SCAN gives VNbFe4 (space group F-43m) (lattice parameters set to VReFe4 values) (remark: doubtful: the cells may be in different spin or electronic states, so their differences needn't come from the stated change) an electronic DOS in a window of about ±0.2 eV centered on the Fermi energy of 0.867 states/eV per atom, a near-EF spin polarization of 39.61 % and a largest on-site spin moment of 2.108 μ_B.
vdW-DF2 predicts that LiFeBr2I2 (space group C2) (+1.5% biaxial strain parallel to (001), zero out-of-plane strain) has an average electron effective mass of 6.49 m0.
rev-vdW-DF2 predicts that CdAl2SnO6 (space group P-3m1) has a minimum optical phonon frequency ω_min at the Γ point (imaginary modes negative) of 53.27 cm^-1.
PET-OMat-S (machine-learned potential) predicts that MgCd6Se5Te2 (space group R3m) has a Voigt–Reuss–Hill shear modulus of 14.77 GPa, a VRH-averaged elastic modulus E of 39.54 GPa, an elastic stiffness coefficient c11 of 63.95 GPa, an elastic stiffness coefficient c12 of 30.65 GPa, an elastic stiffness coefficient c13 of 27.03 GPa and an elastic stiffness coefficient c33 of 69.31 GPa.
DFT (r2SCAN) predicts that Ba3Bi4O9 (space group R32) has an average electron effective mass of 1.84 m0.
PET-OMat-S (machine-learned potential) predicts that Cs2CrClBr5 (space group I4mm) (-1.2% (001) biaxial strain) has a volume of 35.5 Å3/atom.
DFT-LDA predicts that NiGe (space group P63/mmc) has a computed E_gap of 0.00 eV.
hybrid DFT (HSE06) predicts that PbPr2Sc2O7 (space group I4/mmm) has a magnetization M of 0.33 Bohr magnetons per atom.